Computed values

DFT-PBE predicts that fluorite zirconium(IV) oxide has a net magnetic moment μ of 0.00 μB per atom.

DFT (r2SCAN) gives BeSiO₃ in R-3, no. 148 a net magnetic moment μ of 0.00 μB per atom.

DFT (r2SCAN) gives ordered W₀.₅Mo₀.₅Pt in Pmm2, no. 25 a net magnetic moment μ of 0.00 μB per atom.

r2SCAN+U gives KCrOF4 in I4 a net magnetic moment μ of 0.14 μB per atom.

DFT (r2SCAN) gives SrNiRh in Imma a net magnetic moment μ of 0.17 μB per atom.

DFT-PBEsol predicts that BaAl₂Si₂ in I4/mmm, no. 139 has a net magnetic moment μ of 0.00 μB per atom.

DFT (r2SCAN) gives LaSmSb in P4/nmm, no. 129 (remark: 4f moments left out; the magnetic order is undecided) a net magnetic moment μ of 0.13 μB per atom.

DFT-PBE predicts that Mo6Fe7 in R-3m has a net magnetic moment μ of 0.17 μB per atom.

r2SCAN+rVV10 gives Bi2MgO6 in P42/mnm a net magnetic moment μ of 0.00 μB per atom.

DFT (r2SCAN) gives BaZrN₂ in P4/nmm, no. 129 a net magnetic moment μ of 0.00 μB per atom.

r2SCAN+rVV10 gives silicon diphosphide (SiP₂) in R3, no. 146 a net magnetic moment μ of 0.00 μB per atom.

DFT (r2SCAN) gives Mn₃Rh₃Ir₂ in Cmmm, no. 65 a net magnetic moment μ of 0.33 μB per atom.